Formula, Space group, System, Method, Remark, ε(-1/0) − E_v [eV], "dε(0/-1)/dP, referenced to the VBM [meV/GPa]", "d(E_C − E_T)/dp, 0/-1 level [meV/GPa]"
rutile tin dioxide, No. 136, "substitutional Ni on the Sn site (Ni_Sn), energetically preferred configuration in each charge state", r2SCAN, the spin is unsure; not checked against measurements, 1.18, 38, 16